We ran r²SCAN on V_O–2H complex near the interface of m-HfO2(001) on a-SiO2 (located in the monoclinic-phase HfO2, 1.5 Å off interface #1) (remark: one site in one model; the passivant doesn't stay bonded at the defect; includes a wider rearrangement of the stack; its depth differs with its charge; the same calculation in HSE06 missed its lab check) and found that its transition level above valence band of monoclinic HfO2 (+4/+2) is 1.41 eV.